[r2SCAN+rVV10 on r2SCAN geometries] initially clean Si(100)-p(2×2) (asymmetric dimers) with 3.4 Br/nm² added, recoil ejection of Br from the surface, topmost Br, bonded to 1 surface Si atom, initial velocity along the outward normal, 1.18 nm² supercell, T = 0 K (remark: the same calculation in r2SCAN missed its lab check on differences between elements' cohesive energies): neutral Br removal energy at frozen geometry = 3.75 eV
[r2SCAN meta-GGA] initially bare amorphous HfO2, then modified (O replaced by 2 F: 2.5 per nm²), recoil ejection of HfF from the surface, kick along the outward normal to the group HfF as a whole with ligands that it shared with its neighbours, which has 3 Hf-O, 3 Hf-F and 1 F-Hf bonds to the surface and whose Hf lies 2.83 Å below the highest atom, 1.19 nm² cell at 0 K (remark: not checked against measurements; a learned potential made the glass): unrelaxed binding energy of HfF (cost of removal as a neutral unit, all atoms fixed) = 21.16 eV
[r2SCAN meta-GGA] F/Al(100) at a coverage of 6.3 atoms/nm², recoil ejection of F from the surface, topmost F, bonded to 1 surface Al atom, initial velocity along the outward normal, 1.27 nm² supercell, T = 0 K (remark: this method missed its lab check on differences between elements' cohesive energies): neutral F removal energy at frozen geometry = 7.19 eV